Computed values

## CoIr3Sb4TeSe3 (space group R3)
revPBE0 results
remark: doubtful: it includes the strain energy of another functional's geometry
energy of mixing ΔE_mix (reference states: Ir4Sb4TeSe3 and Co4Sb4TeSe3, both in space group R3): 14.17 meV per atom